First-principles data

- beta-trisilicon tetranitride, substitutional Sc impurity at the Si site (ScSi), charge 0, spin 1/2, about Cs symmetry, nucleus: Sc with 4 N at 1.97 to 2.06 Å, part of the defect, 2.06 Å from the atom with the most spin: PBEsol on HSE06 geometries (remark: transition-metal guests' couplings missed their lab check) isotropic ⁴⁵Sc hyperfine coupling a -12.3 MHz, axial ⁴⁵Sc hyperfine coupling b (A∥ = a + 2b) 1.65 MHz
- polar orthorhombic hafnium dioxide (space group #29), Si–Sc defect pair (SiHf–ScHf), charge -2, spin 1/2, about C1 symmetry, nucleus: Sc with 7 O at 2.13 to 2.35 Å, part of the defect, 3.25 Å from the atom with the most spin: r2SCAN on HSE06 geometries (remark: transition-metal guests' couplings missed their lab check; the electron may be partly the host's own) isotropic ⁴⁵Sc hyperfine coupling a 6.93 MHz, axial ⁴⁵Sc hyperfine coupling b (A∥ = a + 2b) 1.30 MHz
- monoclinic zirconium oxide (space group #14), Sc–F defect pair (ScZr–FO), charge +1, spin 1/2, on the O site with 3 Zr at a mean 2.09 Å, about C1 symmetry, nucleus: Sc with 6 O at 2.08 to 2.22 Å and 1 F at 2.19 Å, part of the defect, 2.16 Å from the atom with the most spin: HSE (remark: transition-metal guests' couplings missed their lab check) isotropic ⁴⁵Sc hyperfine coupling a -12.0 MHz, axial ⁴⁵Sc hyperfine coupling b (A∥ = a + 2b) -0.29 MHz
- wurtzite aluminium nitride, Sc–Hf defect pair (ScAl–HfAl), charge 0, spin 1/2, about C1 symmetry, nucleus: Sc with 4 N at 2.05 to 2.11 Å, part of the defect and with the most spin: PBEsol on HSE06 geometries (remark: transition-metal guests' couplings missed their lab check; the orbital term is left out, and may be large) isotropic ⁴⁵Sc hyperfine coupling a 19.0 MHz, axial ⁴⁵Sc hyperfine coupling b (A∥ = a + 2b) 29.3 MHz
- 4H-carborundum, vacancy–Sc defect pair (VC–ScSi), 4H polytype, charge 0, spin 1/2, on the hexagonal site of C and the quasi-cubic site of Si, about Cs symmetry, nucleus: Sc with 4 C at 2.13 to 2.91 Å, part of the defect, 2.84 Å from the atom with the most spin: PBEsol on HSE06 geometries (remark: transition-metal guests' couplings missed their lab check) isotropic ⁴⁵Sc hyperfine coupling a 6.42 MHz, axial ⁴⁵Sc hyperfine coupling b (A∥ = a + 2b) 12.4 MHz